Simulation summary

| Formula | System | Method | Remark | Result |
|---|---|---|---|---|
| amorphous indium gallium zinc oxide with an atomic ratio of In:Ga:Zn = 2:1:3 | O atom (bonded to 2 In and 2 Zn; 2.83 Å from the defect) at interstitial H (charge -1; as H on metal; nearest metals Zn at 1.7 Å, Zn at 1.7 Å, Zn at 2.5 Å, Zn at 2.7 Å and In at 3.0 Å) | r²SCAN | such values missed their lab check; a learned potential made the glass; usually not the lowest form at this charge; includes a lasting rearrangement of the glass; the sign means little, as η is near 1 | oxygen-17 quadrupolar coupling C_Q -2.44 MHz; EFG asymmetry parameter η 0.99 |
| amorphous In-Zn oxide (In:Zn = 5:1) | O atom (bonded to 3 In and 1 Zn; 2.58 Å from the defect) at interstitial H (charge +1; as a hydroxyl; nearest metals In at 2.4 Å, In at 2.6 Å, Zn at 2.8 Å, In at 2.8 Å and In at 2.8 Å) | HSE06 on r²SCAN geometries | such values missed their lab check; a learned potential made the glass | oxygen-17 quadrupolar coupling C_Q 3.16 MHz |
| amorphous indium gallium zinc oxide with an atomic ratio of In:Ga:Zn = 1:2:1 | O atom (bonded to 1 Ga and 2 Zn; 3.99 Å from the defect) at an O vacancy (charge 0; the missing O was bonded to 1 In, 1 Ga and 1 Zn; nearest metals Ga at 1.6 Å, Zn at 1.8 Å, In at 2.5 Å, Zn at 3.2 Å and Ga at 3.3 Å) | r²SCAN | such values missed their lab check; a learned potential made the glass | oxygen-17 quadrupolar coupling C_Q 5.23 MHz; EFG asymmetry parameter η 0.15 |
| amorphous indium gallium zinc oxide with an atomic ratio of In:Ga:Zn = 1:1:4 | O atom (bonded to 2 Ga and 1 Zn; 2.91 Å from the defect) at an O vacancy holding one H (charge +1; as H on metal; the missing O was bonded to 1 Ga and 2 Zn; nearest metals Ga at 1.8 Å, Zn at 2.1 Å, Zn at 2.8 Å, Zn at 3.2 Å and Zn at 3.3 Å) | HSE06 on r²SCAN geometries | such values missed their lab check; a learned potential made the glass | oxygen-17 quadrupolar coupling C_Q 5.00 MHz |
| gallium zinc oxide (amorphous, 1 Ga per 5 Zn) | O atom (bonded to 1 Ga and 2 Zn at 1.83 to 1.96 Å), defect-free quenched configuration #4 | r²SCAN with semicore states | such values missed their lab check; a learned potential made the glass | oxygen-17 quadrupolar coupling C_Q 4.79 MHz |
| amorphous In-Zn oxide (In:Zn = 1:1) | O atom (bonded to 4 Zn at 1.92 to 2.01 Å), defect-free, quenched sample 5 | LAK on r²SCAN geometries | such values missed their lab check; a learned potential made the glass | oxygen-17 quadrupolar coupling C_Q -2.70 MHz |
| amorphous In-Ga-Zn oxide (In:Ga:Zn = 1:4:1) | O atom (bonded to 1 In and 2 Ga; 3.58 Å from the defect) at an O vacancy holding two H (charge +2; as one H on metal and a hydroxyl; the missing O was bonded to 1 In, 1 Ga and 2 Zn; nearest metals Zn at 1.9 Å, Zn at 2.0 Å, Ga at 2.2 Å, In at 2.4 Å and Ga at 3.5 Å) | HSE06 on r²SCAN geometries | such values missed their lab check; a learned potential made the glass; the structure isn't a minimum in HSE06 | oxygen-17 quadrupolar coupling C_Q 5.44 MHz |
| amorphous In-Ga oxide (In:Ga = 1:1) | O atom (bonded to 1 In and 2 Ga at 1.83 to 2.11 Å), defect-free, quenched sample 5 | r²SCAN with semicore states | such values missed their lab check; a learned potential made the glass | oxygen-17 quadrupolar coupling C_Q 5.02 MHz |
| amorphous indium gallium zinc oxide with an atomic ratio of In:Ga:Zn = 3:2:1 | O atom (bonded to 3 In and 1 Ga at 1.82 to 2.52 Å), defect-free quenched configuration #4 | LAK on r²SCAN geometries | such values missed their lab check; a learned potential made the glass | oxygen-17 quadrupolar coupling C_Q 3.35 MHz |
| indium gallium oxide (amorphous, 2 In per 1 Ga) | O atom (bonded to 3 In and 1 Ga; 2.78 Å from the defect) at an O vacancy holding one H (charge +1; as H on metal; the missing O was bonded to 2 In and 1 Ga; nearest metals Ga at 1.9 Å, In at 2.1 Å, In at 2.4 Å, Ga at 3.0 Å and In at 3.1 Å) | HSE06 on r²SCAN geometries | such values missed their lab check; a learned potential made the glass | oxygen-17 quadrupolar coupling C_Q 2.53 MHz |
| indium gallium oxide (amorphous, 1 In per 2 Ga) | O atom (bonded to 3 Ga; 3.74 Å from the defect) at interstitial H (charge +1; as a hydroxyl; nearest metals Ga at 2.4 Å, In at 2.8 Å, Ga at 2.8 Å, In at 3.0 Å and Ga at 3.1 Å) | r²SCAN | such values missed their lab check; a learned potential made the glass | oxygen-17 quadrupolar coupling C_Q 6.04 MHz; EFG asymmetry parameter η 0.24 |
| gallium zinc oxide (amorphous, 5 Ga per 1 Zn) | O atom (bonded to 3 Ga at 1.85 to 1.89 Å), defect-free quenched configuration #3 | LAK on r²SCAN geometries | such values missed their lab check; a learned potential made the glass | oxygen-17 quadrupolar coupling C_Q 6.08 MHz |